First-principles data

An In atom (neighbours O at 2.08, 2.10, 2.13, 2.14 and 2.25 Å; nearest metal In at 3.24 Å; 2.37 Å from the defect) at an O vacancy (charge +1; the missing O was bonded to 1 In, 2 Ga and 1 Zn; nearest metals Ga at 2.0 Å, In at 2.4 Å, Ga at 2.5 Å, Ga at 2.8 Å and Zn at 2.9 Å) in InGaZnO$_{4}$ in the amorphous phase was studied in LAK on r2SCAN geometries (remark: not checked against measurements; a learned potential made the glass; it may ionize in a larger cell; the isotropic part lacks core polarization; this form is never the stable one in HSE06), where its isotropic ¹¹⁵In hyperfine coupling equals 53.0 MHz, its principal ¹¹⁵In hyperfine value (smallest in size) equals 43.0 MHz, its principal ¹¹⁵In hyperfine value (middle in size) equals 45.0 MHz and its principal ¹¹⁵In hyperfine value (largest in size) equals 70.0 MHz.